DFT results

- BaMnRhP2 [I-4m2], Re substituting for Mn, 1 in 5: OFR2 (remark: doubtful: it includes the strain energy of another functional's geometry) substitutional energy 0.28 eV
- Y4InSe3 [I4/mmm], S substituting for Se (site 2 of 2), 1 in 15: PBEsol substitutional energy -0.36 eV